With rev-vdW-DF2, we obtain for the reaction N2* → 2 N* on N-terminated ε-TaN(10-11) a N-N distance in the transition state (breaking bond) of 2.07 Å, a magnitude of the transition state's imaginary frequency (rigid slab) of 350 cm-1, a net Bader charge on the adsorbate in the transition state of -2.16 e and a zero-point correction to the forward barrier of -0.05 eV.